Calculated properties

* Pt (001) deposited on zircon-structured ZrSiO4 (101): r2SCAN+rVV10 (remark: this method failed a lab check: a work of adhesion's change between two substrates) work of separation W_sep 1.55 J m-2, W_adh (upper limit 2 × metal surface energy) 1.55 J m-2, angle of contact 112 degrees
* GaAs (110)/ZnAl2O4 (110) junction: r2SCAN+rVV10 work of separation W_sep 1.19 J m-2, shortest film–substrate distance 1.93 angstrom, interfacial dipole energy 0.0813 eV
* Im-3m Ta(100) on P213 RhSi(100), fit 2: r2SCAN+rVV10 work of separation W_sep 4.31 J m-2, shortest film–substrate distance 2.49 angstrom, junction contact potential -0.698 eV
* I4/mcm Ta2Ni(110) on P42/mnm SnO2(101): r2SCAN+rVV10 (remark: this method failed a lab check: work of separation) work of separation W_sep 4.58 J m-2
* Fm-3m NaBr(110) on P63/mmc SrAgP(10-10): r2SCAN+rVV10 work of separation W_sep 0.351 J m-2, shortest film–substrate distance 2.77 angstrom, interfacial dipole energy -0.514 eV
* CdZnTe2 (112) [zincblende (110)]/ZnTe (110) junction: r2SCAN+rVV10 work of separation W_sep 0.839 J m-2, shortest film–substrate distance 2.62 angstrom, interfacial dipole energy -0.0132 eV
* Fm-3m NaCl(100) on P4/nmm PrSF(001): r2SCAN+rVV10 work of separation W_sep 0.698 J m-2, shortest film–substrate distance 2.67 angstrom, interfacial dipole energy -1.43 eV
* Pm-3m KMgF3(110) on R-3m RbNdO2(10-14): r2SCAN+rVV10 work of separation W_sep 0.434 J m-2, shortest film–substrate distance 2.52 angstrom, interfacial dipole energy 1.25 eV